compound  space group  system  functional  remark  result
Co4Pt3Pd2Ni  P4/mmm  -  DFT-HSE06  doubtful: the cells may be in different spin or electronic states, so their differences needn't come from the stated change  net spin moment 1.2 μB/atom
AgCo2NiF8  -  (010) film, about 10 Å thick (on the ordered crystal's own axes), with Br for the outermost F  DFT-PBEsol  -  E_vac − E_F 5.7 eV
NbSn3S8 (niobium tin sulfide)  -  Ta substituting for Nb in a sheet, 1 in 4  DFT-HSE06  doubtful: it includes the strain energy of another functional's geometry  ΔE_sub -0.3 eV
TiTaMo2 intermetallic  P4mm, #99  neutral H in an interstitial position, 32-atom cell, from the pure elements  DFT-r2SCAN  -  energy of formation -0.6 eV